Computed values

With GGA-PBE, we obtain for Nb4CAs3 (#156) (remark: doubtful: it includes the strain energy of another functional's geometry) an energy of formation of -0.4 eV/atom.
Calculations on Li2CuCl3 (P-3m1) with GGA-PBEsol yield an energy of formation of -1.3 eV/atom.
With GGA-PBEsol, we obtain for CdSn4SSe4 (#44) an energy of formation of -0.5 eV/atom.
Experiment gives TiO2 (phase not stated) a formation enthalpy of -218 kcal/mol (291 K, crystalline). With RPBE, we obtain for TiO2 (#180) an energy of formation of -3.0 eV/atom.